Calculated properties

1. the gas-phase dissociative electron attachment e⁻ + GeMe3(CH2tBu) → GeMe3 + CH2tBu⁻: r2SCAN-D4//ωB97X-D3(BJ) (remark: not checked against measurements) thermodynamic energy threshold E$_{thr}$ at 0 K 3.05 eV
2. Ru(0001) slab, initially bare, with S surface coverage of 15.9 atoms per square nanometre, reaction H2S(g) → S(surface) + H2(g), simulation cell with a 0.76 nm² cross-section parallel to the surface: r2SCAN+rVV10 (remark: this method missed its lab check; a rebuilt layer, which a real surface needn't reach) coverage-averaged reaction energy, 0 → this coverage -1.26 eV
3. hydroxylated monoclinic ZrO2(-111), with 4.5 bridging OH per nm², surface Zr atom (bonded to 6 O, and to O of the adsorbate; 1.8 Å below the adsorbate-free surface's top heavy atom) beside reacted acetylacetone (enol) (split into C5H7O2 (on Zr) and H (on O)), coverage 0.75 per nm²: PBEsol ΔSCF on r2SCAN+rVV10 geometries (remark: its lab check passed, but had no case like this; other products may be lower; less sure for a transition metal in a compound) ΔBE(Zr 3d5/2) vs. the substrate peak 0.12 eV
4. wurtzite Al$_{0.67}$Sc$_{0.33}$N(0001) film sandwiched between two Pt(111) electrodes under short-circuit boundary conditions, 8 cation planes thick, ordered alloy with zigzag chains of the rarer cation, fcc Pt strained to fit the film, abrupt single-domain model, with Al in place of all the outermost cations at its top interface, at the bottom electrode: spin-polarized r2SCAN+rVV10 on geometries relaxed without spin (remark: the same calculation in r2SCAN+rVV10 missed its lab check; includes any change in the interface's bonding) switching-induced shift of the electron injection barrier (P away from minus toward the electrode) -0.44 eV
5. CoHCl_ads on cobalt (0001): RPBE//rev-vdW-DF2 (remark: the same calculation in rev-vdW-DF2 missed its lab check) ΔE$_{form}$ with Co(s) and HCl(g) as reference states -0.33 eV
6. gas-phase EI fragmentation pathway AlH(PH$_{3}$) + e⁻ → Al(PH$_{3}$) + H⁺ + 2e⁻: PBE0-D3(BJ)//ωB97X-D3(BJ) (remark: not checked against measurements) thermodynamic energy threshold E$_{thr}$ at 0 K 16.43 eV
7. bare Cu(111), reaction Hf(NEtMe)4 → Hf(NEtMe)3* + NEtMe* (Hf(NEtMe)4 = tetrakis(ethylmethylamido)hafnium) at a full inhibitor layer of butanethiol (bound by BuSH → C4H9S* + ½ H2; 6.1 per nm²), 1.48 nm² cell, gas at 10 Pa: transition-state theory on optB88-vdW//r2SCAN+rVV10 (remark: not checked against measurements; a higher saddle may lie on the way; a product has no bond to the surface, and might desorb; a surface atom is drawn up, over an unknown barrier; from a constrained structure, not a true saddle; includes a rearrangement of the surface; the product can fall back, so it assumes a further step that takes 1 s; the top may be a constrained point on the way into the layer; with estimated vibrations) log10 of the site-normalized net reaction rate in s⁻¹ at 150 °C, with competing channels neglected -25.8, log10 of the site-normalized net reaction rate in s⁻¹ at 250 °C, with competing channels neglected -24.1, log10 of the site-normalized net reaction rate in s⁻¹ at 350 °C, with competing channels neglected -22.8
8. Rh monomer at a close-packed step on W(110): transition-state theory on RPBE with r2SCAN+rVV10's prefactor (remark: the same calculation in r2SCAN+rVV10 missed its lab check on barriers) step-edge diffusion hop rate per path along the lower side of the step at 25 °C 22000 s⁻¹, step-edge diffusion hop rate per path along the lower side of the step at 100 °C 940000 s⁻¹, step-edge diffusion hop rate per path along the lower side of the step at 250 °C 6.9e+07 s⁻¹, step-edge diffusion hop rate per path along the lower side of the step at 400 °C 7.6e+08 s⁻¹